Within DFT (r2SCAN), LaPdGe2 [Immm] is found to have an electric field gradient (EFG) V_zz at palladium nuclei of 4.69 ×10²¹ V/m², a palladium electric field gradient (EFG) asymmetry parameter of 0.88, an unsigned quadrupole coupling constant (QCC) of Pd of 74.8 MHz and a maximum palladium nuclear quadrupole resonance (NQR) frequency of 20.2 MHz.
Within DFT (r2SCAN), Sr2Pd3Ga5 [Ibam] is found to have a mean Bader charge on strontium atoms of 1.38 e, a mean Bader charge on palladium atoms of -0.89 e and a mean Bader charge on gallium atoms of -0.02 e.
La6Zn3Al [P21/m] was studied in DFT (r2SCAN), where its per-atom electron population of the occupied Al(3p) states equals 2.0 and its mean energy of the filled aluminum 3p states measured from the Fermi level equals -1.28 eV.
Within r²SCAN+rVV10, Y(SeH)Se [Pmn21] is found to have a m_e*[001] of 0.58 m0, an electron effective mass along a of 0.93 m0 and an electron effective mass along b of 3.0 m0.